| formula | space group | theory | result |
|---|---|---|---|
| AcPt2Pb | Pmma | r2SCAN | formation energy -0.89 eV/atom |
| tetragonal Co2Ga2Y | P4/nmm | r2SCAN | log moment slope with log volume 6.99; hydrostatic bulk modulus 98.2 GPa |
| tetragonal Ge4La2NiRh3 | P-4m2 | r2SCAN | states at the Fermi level per eV per atom of its element (La 5d) 0.67; states at the Fermi level per eV per atom of its element (La 4f) 0.082; states at the Fermi level per eV per atom of its element (Ni 3d) 0.70; states at the Fermi level per eV per atom of its element (Rh 4d) 0.55; states at the Fermi level per eV per atom of its element (Ge 4s) 0.042; states at the Fermi level per eV per atom of its element (Ge 4p) 0.41 |
| monoclinic S4SnTl4 | P21/c | r2SCAN+rVV10 | electron density of states mass 1.5 m_e; effective density of conduction states at 300 K 4.7e+19 per cm³; distance to the next conduction band 0.00 eV; hole mass 1.6 m_e; hole density of states mass 3.2 m_e; effective density of valence states at 300 K 1.5e+20 per cm³ |